- tetragonal ZnBeLi$_2$Sb$_2$ [P-4m2]: PBEsol stiffness matrix element C13 33.47 GPa, stiffness matrix element C33 84.78 GPa, stiffness matrix element C44 34.95 GPa, Poisson's ratio (Voigt–Reuss–Hill average) 0.244, polycrystalline P-wave velocity 4.417 km/s, speed of sound (shear waves, polycrystal) 2.570 km/s
- rhombohedral InNi$_2$Y [R-3m]: HSE06 stiffness matrix element C13 52.20 GPa, stiffness matrix element C33 76.83 GPa, stiffness matrix element C44 38.82 GPa, Poisson's ratio (Voigt–Reuss–Hill average) 0.293, polycrystalline P-wave velocity 4.200 km/s, speed of sound (shear waves, polycrystal) 2.274 km/s
- Ti3IrCo2 [P4/mmm]: PBEsol stiffness matrix element C13 183.1 GPa, stiffness matrix element C33 259.4 GPa, stiffness matrix element C44 71.40 GPa, highest spin moment of any atom 0.713 μ_B, Poisson's ratio (Voigt–Reuss–Hill average) 0.363, polycrystalline P-wave velocity 5.452 km/s
- VWCN [P3m1]: PBEsol stiffness matrix element C13 150.1 GPa, stiffness matrix element C33 907.2 GPa, stiffness matrix element C44 272.2 GPa, Drude plasma energy ħω_p averaged over directions 2.129 eV, unscreened plasma energy in the basal plane 2.199 eV, ω$_p$ ∥ c 1.981 eV